r2SCAN gives HfNbC2 (space group R-3m) a magnetic moment of 0.00 Bohr magnetons per atom.
optB86b-vdW predicts that the scandium indium telluride ScInTe3 (space group R3m, No. 160) has a magnetic moment of 0.00 Bohr magnetons per atom.
HSE06 predicts that the strontium praseodymium vanadium oxide SrPrVO4 (space group I4mm, No. 107) (remark: 4f moments left out) has a magnetic moment of 0.00 Bohr magnetons per atom.
r²SCANh gives BeGeP2 (space group I-42d, No. 122) a magnetic moment of 0.00 Bohr magnetons per atom.
optB86b-vdW gives the lanthanum nitride La2N (space group R-3m, No. 166) (remark: the magnetic order is undecided) a magnetic moment of 0.09 Bohr magnetons per atom.
r²SCAN+rVV10 predicts that the indium tantalum selenide InTa2Se4 (space group Imm2, No. 44) has a magnetic moment of 0.00 Bohr magnetons per atom.
r2SCAN predicts that the palladium selenide Pd5Se4 (space group I4/m, No. 87) has a magnetic moment of 0.00 Bohr magnetons per atom.
r2SCAN gives Al5As3Se3 (space group Cm) a magnetic moment of 0.00 Bohr magnetons per atom.
r2SCAN gives NbVGeC (space group P63mc) a magnetic moment of 0.00 Bohr magnetons per atom.
HSE06 predicts that orthorhombic calcium hafnate (space group Pnma, No. 62) has a magnetic moment of 0.00 Bohr magnetons per atom.
r²SCANh gives ordered Cd0.5Zn0.5Te0.75Se0.25 (space group C2, No. 5) a magnetic moment of 0.00 Bohr magnetons per atom.
r2SCAN gives Ba(IO3)2 (space group C2/c) a magnetic moment of 0.00 Bohr magnetons per atom.
r2SCAN predicts that RhIn2Si2 (space group C2/m) has a magnetic moment of 0.00 Bohr magnetons per atom.
r²SCAN+U predicts that the vanadium molybdenum oxide VMo2O6 (space group P42/mnm, No. 136) has a magnetic moment of 0.56 Bohr magnetons per atom.
r2SCAN gives the praseodymium rhodium phosphide PrRh2P (space group Cmcm, No. 63) (remark: 4f moments left out) a magnetic moment of 0.00 Bohr magnetons per atom.
r2SCAN predicts that the scandium niobium carbide ScNb4C4 (space group C2/m, No. 12) has a magnetic moment of 0.00 Bohr magnetons per atom.
r²SCAN+rVV10 gives LiDyOSe (space group P4/nmm, No. 129) (remark: 4f moments left out) a magnetic moment of 0.00 Bohr magnetons per atom.
r2SCAN gives rhombohedral barium titanate a magnetic moment of 0.00 Bohr magnetons per atom.
r²SCAN+rVV10 gives ordered HgSe0.5S0.5 (space group P3m1, No. 156) a magnetic moment of 0.00 Bohr magnetons per atom.
r2SCAN predicts that ordered LiTa0.25Nb0.75O3 (space group R3, No. 146) has a magnetic moment of 0.00 Bohr magnetons per atom.
r2SCAN gives the barium neodymium iridium oxide Ba4NdIr3O12 (space group C2/m, No. 12) (remark: 4f moments left out) a magnetic moment of 0.00 Bohr magnetons per atom.
r2SCAN gives the lithium rhodium sulfide LiRhS2 (space group R-3m, No. 166) a magnetic moment of 0.00 Bohr magnetons per atom.
r2SCAN predicts that GdTiSbO6 (space group P312) (remark: the magnetic order is undecided) has a magnetic moment of 0.78 Bohr magnetons per atom.
r²SCAN+rVV10 predicts that parkerite-type Rh3Bi2S2 has a magnetic moment of 0.00 Bohr magnetons per atom.
r2SCAN gives the terbium indium carbide Tb3InC (space group Pm-3m, No. 221) (remark: 4f moments left out) a magnetic moment of 0.00 Bohr magnetons per atom.
HSE06+D3 gives molybdenum ditelluride (MoTe2) (space group P63/mmc, No. 194) a magnetic moment of 0.00 Bohr magnetons per atom.
r2SCAN gives the scandium indium sulfide Sc3InS6 (space group I41/amd, No. 141) a magnetic moment of 0.00 Bohr magnetons per atom.
r2SCAN predicts that BaW2O4(AsO4)2 (space group P21/c, No. 14) has a magnetic moment of 0.00 Bohr magnetons per atom.
optB86b-vdW gives the palladium sulfide Pd3S4 (space group R-3m, No. 166) a magnetic moment of 0.00 Bohr magnetons per atom.
r2SCAN predicts that the Ba-Rh-Cd compound BaRhCd (space group C2/m, No. 12) has a magnetic moment of 0.00 Bohr magnetons per atom.
r2SCAN gives Ag7Au2 (space group P-31m) a magnetic moment of 0.00 Bohr magnetons per atom.
r²SCAN+D4 predicts that Y3GeN2 (space group C2/m, No. 12) has a magnetic moment of 0.00 Bohr magnetons per atom.